{"compound": "amorphous-phase InGaZnO4", "system": "In atom (neighbours O at 2.05, 2.08, 2.14, 2.14 and 2.21 Å; nearest metal Ga at 2.93 Å), defect-free, quenched sample 4", "method": "LAK ΔSCF on r2SCAN geometries", "remark": "not checked against measurements; a learned potential made the glass", "XPS chemical shift ΔEb of the In 3d level relative to its mean in the defect-free film [eV]": -0.39}